First-principles data

Within DFT-PBEsol, ordered GdAs0.2Sb0.8 [I4/mmm] is found to have a net magnetization of 3.49 μ_B/atom.

Within hybrid DFT (HSE06), CrF6 [R-3] is found to have a calculated lowest direct band-gap energy E_dir of 3.451 eV.

CuGeF6 [P-1] was studied in hybrid DFT (HSE06), where its lattice constant a equals 4.994 Å, its cell parameter along the b axis equals 5.154 Å, its lattice parameter c equals 5.210 Å, its crystal density equals 4.136 g cm⁻³, its mean NN distance equals 1.813 Å and its shortest Cu–neighbor distance in the first coordination shell equals 1.936 Å.

SrY2P [R-3m] was studied in DFT-PBEsol, where its calculated electronic band gap equals 0.00 eV.